When Sc in place of Ti at the interface of Ti3SiC2(0001) on 4H-SiC(0001) (3.05×10¹⁴ per cm²) is calculated with r²SCAN (remark: the cell has a built-in field; an idealized interface; this method failed its lab check on Si and Ge), the electron barrier height is 1.17 eV and the hole barrier height is 1.43 eV.
When LaIr2 on 3C-SiC(110) is calculated with r²SCAN with HSE06 band edges (remark: this method failed its lab check), the electron injection barrier is 0.71 eV and the hole injection barrier is 1.51 eV.
We ran r²SCAN with HSE06 band edges on the Nb3Ge/4H-SiC(0001) interface (remark: this method failed its lab check) and found that its electron injection barrier is 1.05 eV and its hole injection barrier is 2.09 eV.
We ran r²SCAN with HSE06 band edges on the ErSi/Si(111) interface, with segregated Ge (remark: this method failed its lab check; 4f levels left out) and found that its electron injection barrier is 0.44 eV and its hole injection barrier is 0.68 eV.